Simulation summary

Sn$_{2}$TaSSe$_{5}$ in Cm by HSE12 => calculated E$_{g}$ 0.00 eV
SnAl$_{3}$Nb$_{12}$ in Pmmm, neutral Al vacancy defect (site 1 of 2), 32-atom cell, from the pure elements by r²SCAN+SOC (remark: doubtful: it includes the strain energy of another functional's geometry) => E$_{form}$ 4.12 eV
SrMgCu2Ga2 in P-3m1, (11-20) surface, 8.5 Å film by SG4 => average DOS within approximately ±0.2 eV of the Fermi level 0.409 states/eV per atom
CoRu$_{3}$NbTi$_{3}$ in Amm2, neutral Ru vacancy defect (next to 2 Co, 2 Nb, 4 Ru and 6 Ti), 32-atom cell, from the pure elements by PET-OMat-S (machine-learned potential) => E$_{form}$ 1.99 eV